DFT results

We ran r²SCAN on the neutral zirconium vacancy (VZr) (8-fold site) in hexagonal Zr10Ga3Sb3 (space group #189) (relative to the pure elements, supercell of 32 atoms) and found that its defect formation energy is 2.17 eV.
We ran GGA-PBEsol on a neutral scandium-on-indium antisite (ScIn) (site 1 of 2) in trigonal ScIn2N3 (space group #156) (relative to the pure elements, supercell of 24 atoms) and found that its defect formation energy is -3.38 eV.
When the neutral nitrogen vacancy (VN) in tetragonal TiMoN (space group #129) (relative to the pure elements, supercell of 24 atoms) is calculated with r²SCAN, the defect formation energy is 3.09 eV.
When the neutral indium vacancy (VIn) (next to 4 P) in orthorhombic In8P6AsSb (space group #38) (relative to the pure elements, supercell of 32 atoms) is calculated with HSE (remark: doubtful: it includes the strain energy of another functional's geometry), the defect formation energy is 5.32 eV.
When a neutral Si vacancy (next to 1 Mo, 5 Si and 4 W) in W3MoGe2Si6 (space group Pm) (24-atom cell, from the pure elements) is calculated with TPSS (remark: doubtful: it includes the strain energy of another functional's geometry), the defect formation energy is 3.24 eV.
We ran r2SCAN+rVV10 on the neutral iron vacancy (VFe) (next to 4 Fe, 3 Ga and 1 Ir) in rhombohedral Fe6IrGa (space group #166) (relative to the pure elements, supercell of 32 atoms) and found that its defect formation energy is 1.51 eV.
We ran HSE on the neutral platinum vacancy (VPt) (site 1 of 4) in tetragonal Hf2Pt9Bi (space group #123) (relative to the pure elements, supercell of 24 atoms) (remark: doubtful: it includes the strain energy of another functional's geometry) and found that its defect formation energy is 0.74 eV.
When a neutral silver interstitial (Ag(i)) in tetragonal SrAgIn2Sn (space group #107) (relative to the pure elements, supercell of 25 atoms) is calculated with PET-OMat-S (machine-learned potential), the defect formation energy is 1.03 eV.
We ran DFT-LDA on a neutral titanium interstitial (Ti(i)) in rhombohedral Ti5Al2N3 (space group #166) (relative to the pure elements, supercell of 40 atoms) (remark: doubtful: it includes the strain energy of another functional's geometry) and found that its defect formation energy is 3.57 eV.
When the neutral phosphorus vacancy (VP) in monoclinic La6SiP2Se3 (space group #12) (relative to the pure elements, supercell of 36 atoms) is calculated with PET-OMat-S (machine-learned potential), the defect formation energy is 3.90 eV.
We ran HSE on a neutral titanium-on-magnesium antisite (TiMg) in orthorhombic MgTi4N5 (space group #71) (relative to the pure elements, supercell of 50 atoms) (remark: doubtful: it includes the strain energy of another functional's geometry) and found that its defect formation energy is -1.70 eV.
We ran GGA-PBEsol on a neutral scandium-on-zinc antisite (ScZn) in tetragonal Sc5Pd4Zn (space group #123) (relative to the pure elements, supercell of 40 atoms) and found that its defect formation energy is 1.66 eV.
When a neutral Y vacancy (site 2 of 3) in Y5Zr3N8 (space group R-3m) (32-atom cell, from the pure elements) is calculated with vdW-DF2 (remark: doubtful: it includes the strain energy of another functional's geometry), the defect formation energy is 3.56 eV.
We ran r2SCAN+rVV10 on the neutral tungsten vacancy (VW) (site 1 of 2) in trigonal TiTa3W2N6 (space group #156) (relative to the pure elements, supercell of 48 atoms) (remark: doubtful: it includes the strain energy of another functional's geometry) and found that its defect formation energy is -1.72 eV.
We ran SevenNet-0 (machine-learned potential) on the neutral arsenic vacancy (VAs) (site 1 of 3) in triclinic In4AlN2As3 (space group #1) (relative to the pure elements, supercell of 30 atoms) and found that its defect formation energy is 0.24 eV.
When the neutral aluminum vacancy (VAl) in tetragonal ZnGa8Al2 (space group #123) (relative to the pure elements, supercell of 33 atoms) is calculated with GGA-PBEsol (remark: doubtful), the defect formation energy is 0.17 eV.